First-principles data

Crystal, Symmetry, System, Theory, Remark, Result
the reaction CH3OH* → CH3O* + H* on Mo(110) precovered with 4.5 N(CH3)2 per nm², -, 1.12 nm² cell, rev-vdW-DF2, "this method missed its lab check on clean surfaces' barriers; the layer rearranges into a higher form than its reference, and a lower one may exist; any barrier to entering the layer is left out", energy of the transition state relative to the gas-phase reactant -0.05 eV
"bilayer InS (GaSe-type, parallel) under interlayer sliding AbbA BccB → AbbA CaaC", -, "site letters run upward through the stack, cations lowercase and anions uppercase", DFT-LDA, not checked against measurements, lattice constant (fixed at the lone layer's) 3.804 Å; change in the electrostatic potential step (vacuum above minus below) -11.5 mV; switchable 2D polarization (half the magnitude of the change in the vertical dipole per area) 0.051 pC/m; sliding barrier 20.59 meV per unit cell; sliding barrier per area 1.643 meV/Å²; peak interlayer shear stress 383 MPa
amorphous In2O3, -, "O atom (bonded to 4 In; 3.56 Å from the defect) at an O vacancy (charge 0; the missing O was bonded to 4 In; nearest metals In at 2.0 Å, In at 2.2 Å, In at 2.5 Å, In at 2.5 Å and In at 3.4 Å)", LAK on r2SCAN geometries, such values missed their lab check; a learned potential made the glass; it may ionize in a larger cell, quadrupole coupling C_Q of ¹⁷O -3.01 MHz
BiSbTe3, P2/m, "Si on Te's site, an ordered alloy, on the 2n site with 1 Sb + 2 Bi neighbours at a mean 3.04 Å", DD-RSH-CAM, "an unsure finite-size correction; spin-orbit coupling matters here, and is left out; this method missed its lab check", transition level above valence band (0/-2) 0.10 eV; transition level below conduction band (0/-2) 0.38 eV
"AlN:P (wurtzite, 4.17% of anion sites substituted)", -, "free of stress, Al48P2N46 per cell, coherent 180° polarization switching through the hexagonal layered form", GGA-PBEsol, not checked against measurements, "switching barrier 254.8 meV per formula unit; energy of the reversed state relative to the start, with the dopants left in place 0.0 meV per formula unit; spontaneous polarization (half the charge switched along c) 129.6 μC/cm²"
a-InGaZnO (In:Ga:Zn = 1:1:4), -, "O atom (bonded to 1 In, 2 Ga and 1 Zn at 1.89 to 2.31 Å), defect-free, melt-quenched sample 5", HSE06 on r2SCAN geometries, "such values missed their lab check; a learned potential made the glass; the sign means little, as η is near 1", quadrupole coupling C_Q of ¹⁷O 1.66 MHz
a single Co adatom on Cu(111) with Pb in a quarter of its top layer, -, -, transition-state theory on PBEsol with r2SCAN+rVV10's prefactor, "not checked against measurements; the added element's arrangement is assumed; the prefactor is assumed, and may be tenfold off", rate per path of exchange with a surface atom (25 °C) 1.1e-06 s⁻¹; rate per path of exchange with a surface atom (100 °C) 0.0054 s⁻¹; rate per path of exchange with a surface atom (250 °C) 90 s⁻¹; rate per path of exchange with a surface atom (400 °C) 20000 s⁻¹
amorphous indium gallium oxide with an atomic In:Ga ratio of 1:2, -, "O atom (neighbours Ga at 1.84 Å (which has 4 O), Ga at 1.87 Å (4 O), Ga at 1.88 Å (4 O)), pristine, quenched model 1, 1 eV broadening, energies calibrated against the measured ZnO peak", r2SCAN with half a core hole, not checked against measurements; a learned potential made the glass, peak cross-section of the O K-edge absorption (1st of 3 peaks) 0.75 Mb; peak cross-section of the O K-edge absorption (2nd of 3 peaks) 1.36 Mb; peak cross-section of the O K-edge absorption (3rd of 3 peaks) 0.55 Mb
RhSi, Pnma, "suspended (001)-oriented film, 1.91 nm in thickness,, 24-atomic-layer slab, Si-terminated on both sides, unrelaxed spacing of 0.93 Å to the subsurface Rh layer, T = 300 K, transport along [010], projected onto atomic spheres", r²SCAN, -, "share of the ballistic conductance (layer 1 from the top, Si) 3.0 %; share of the ballistic conductance (layer 2 from the top, Rh) 6.7 %; share of the ballistic conductance (layer 3 from the top, Rh) 9.3 %; share of the ballistic conductance (layer 4 from the top, Si) 1.3 %; share of the ballistic conductance (layer 5 from the top, Si) 1.3 %; share of the ballistic conductance (layer 6 from the top, Rh) 6.5 %"
CdS, F-43m, fully relaxed (111)[1-10] shear deformation, r²SCAN, -, strain energy (at 38.5% shear strain) 100.1 meV/atom
amorphous gallium zinc oxide with an atomic Ga:Zn ratio of 5:1, -, "O atom (bonded to 3 Ga; 3.23 Å from the defect) at an O vacancy (charge +2; the missing O was bonded to 2 Ga and 1 Zn; nearest metals Ga at 1.8 Å, Zn at 2.4 Å, Ga at 2.5 Å, Ga at 3.2 Å and Ga at 3.5 Å)", LAK on r2SCAN geometries, such values missed their lab check; a learned potential made the glass, quadrupole coupling C_Q of ¹⁷O 3.67 MHz
2×1-reconstructed Si(100) slab with both atoms of every dimer singly H-terminated, -, "surface Si atom (bonded to 3 Si, and to Sb of the adsorbate; level with the adsorbate-free surface's top heavy atom) beside the adsorbed product of the step Si-H* + SbCl3 → Si-SbCl2* + HCl, at a coverage of 0.85/nm²", PBEsol ΔSCF on r2SCAN+rVV10 geometries, "its lab check passed, but had no case like this; the product may have lower forms; less sure, as electrons probably drifted into a level that the hole pulls down", "core-level Si 2p3/2 binding energy (from the vacuum level of the adsorbate-free surface, calibrated to one measured line) 104.26 eV; core-level Si 2p3/2 binding-energy shift (relative to the substrate's own line) 0.27 eV"
wurtzite AlN, P63mc, "Hf on Al's site next to a vacancy of Al, charge -1, spin 1/2, about C1 symmetry, nucleus: Al with 4 N at 1.88 to 1.90 Å, 4.6 Å from the atom with the most spin", HSE, the isotropic part lacks core polarization, isotropic ²⁷Al hyperfine coupling a 5.46 MHz; axial ²⁷Al hyperfine coupling b (A∥ = a + 2b) 1.09 MHz
"Cd-doped GaSb (F-43m, 6.25% of Ga sites substituted, 1.1×10²¹ cm⁻³)", -, "periodic dopant array, charge state q = 0, cell fixed to the undoped r2SCAN+rVV10 lattice, no SOC", TASK on r2SCAN geometries, not checked against measurements, Fermi level below the valence band edge 0.384 eV; Fermi level below the conduction band edge 1.246 eV
HfZrO4, Pc, "F incorporated on the O sublattice paired with Si incorporated on the Hf sublattice, polar orthorhombic phase, Hf and Zr in alternate (001) planes, charge 0, spin 1/2, on the O site with 2 Hf and 1 Zr at a mean 2.11 Å, about C1 symmetry, nucleus: Si with 3 O at 1.68 to 1.72 Å, part of the defect and with the most spin", DD-PBE0 on HSE06 geometries, this charge is never the stable one, net spin on the atom (in its Voronoi cell) 0.592 electrons
amorphous indium gallium oxide with an atomic In:Ga ratio of 1:1, -, "Ga atom (bonded to 5 O at 1.90 to 1.99 Å), defect-free, melt-quenched sample 7", r²SCAN, such values missed their lab check; a learned potential made the glass, quadrupole coupling C_Q of ⁷¹Ga 19.8 MHz; field-gradient asymmetry η 0.39
gaseous Mo(C4H6), -, name: (butadiene)molybdenum, B2GP-PLYP-D3(BJ)//ωB97X-D3(BJ), "not checked against measurements; a ground state's spin is unsure; this method's vertical and adiabatic electronic energies are in an impossible order, so at least one is poor", vertical electron affinity 0.59 eV; adiabatic electron affinity 0.45 eV
amorphous Ga2O3, -, "O atom (bonded to 3 Ga; 3.76 Å from the defect) at an O vacancy holding two H (charge +2; as one H on metal and a hydroxyl; the missing O was bonded to 3 Ga; nearest metals Ga at 1.7 Å, Ga at 2.1 Å, Ga at 2.9 Å, Ga at 3.3 Å and Ga at 3.4 Å)", r²SCAN, such values missed their lab check; a learned potential made the glass, quadrupole coupling C_Q of ¹⁷O 4.65 MHz; field-gradient asymmetry η 0.50
Ti2AlN, P63/mmc, interstitial Re (Re(i)) diffusion, optB86b-vdW on r2SCAN geometries, not checked against measurements, migration barrier (within the (001) plane) 0.69 eV; solution energy at the highest saddle (against bulk Re) 3.42 eV
gaseous TeO2(OH), -, name: hydroxodioxotellurium, binary-encounter-Bethe (BEB) theory on G0W0 levels//ωB97X-D3(BJ), not checked against measurements, total electron-impact ionization cross section at 12 eV 0.137 Å²; total electron-impact ionization cross section at 15 eV 0.946 Å²; total electron-impact ionization cross section at 20 eV 2.84 Å²; total electron-impact ionization cross section at 30 eV 5.66 Å²; total electron-impact ionization cross section at 50 eV 8.33 Å²; total electron-impact ionization cross section at 70 eV 9.14 Å²
"Sn-substituted GaN (P63mc, N-site dopant fraction 6.25%, dopant concentration 2.7×10²¹ cm⁻³)", -, "periodically repeated neutral dopants, lattice constants fixed at the undoped r2SCAN values, no SOC", LAK on r2SCAN geometries, not checked against measurements, calculated mean energy of the lowest majority-spin impurity band in the gap (above the valence band edge) 0.89 eV; calculated bottom of the lowest majority-spin impurity band in the gap (above the valence band edge) 0.24 eV; calculated top of the lowest majority-spin impurity band in the gap (above the valence band edge) 1.29 eV; filling of the lowest majority-spin impurity band in the gap 100 %; share on Sn of the lowest majority-spin impurity band in the gap 36 %; share on Sn's neighbors of the lowest majority-spin impurity band in the gap 30 %
"Ru(0001), with a quarter layer of O in hcp hollows (2×2)", -, "O atom (bonded to C and Si, and to Ru of the surface; one of 2 alike) of intact adsorbed Si(nPr)(OMe)3, coverage 0.57 per nm²", PBEsol ΔSCF on r2SCAN+rVV10 geometries, not checked against measurements, "core-level O 1s binding-energy shift (relative to O bonded to C and Si in gaseous Si(nPr)(OMe)3, after adding the adsorbate-free surface's work function) -0.05 eV"
gas-phase conversion of Ga(CH3)3 to Ga(SiCl3)(CH3)2 via silylation by Si2Cl6 with release of SiCl3CH3, -, -, ωB97X-D3(BJ), -, "activation entropy at 298 K and 1 bar (from separated reactants, singlet path) -203.2 J/(mol K); zero-point contribution to the activation enthalpy (from separated reactants, singlet path) 8.6 kJ/mol"
baddeleyite (ZrO2), -, "Al incorporated on the Zr sublattice paired with Ta incorporated on the Zr sublattice, charge +1, spin 1/2, about C1 symmetry, nucleus: Ta with 7 O at 1.95 to 2.26 Å, part of the defect, 4.04 Å from the atom with the most spin", HSE, "transition-metal guests' couplings missed their lab check; a lower, rearranged state exists; the PAW potential made test molecules' isotropic parts too large; the isotropic part lacks core polarization; in a test radical the isotropic part was over 25% off the all-electron value", isotropic ¹⁸¹Ta hyperfine coupling a 0.85 MHz